First-principles data

| Compound | Symmetry | Functional | Result |
|---|---|---|---|
| orthorhombic LaCuSi₂ | Cmcm, orthorhombic | r2SCAN | volume 18.7 Å³/atom |
| tetragonal PbV₄O₉ | P4/n, tetragonal | r²SCAN+U | total magnetic moment per atom 0.00 Bohr magnetons per atom |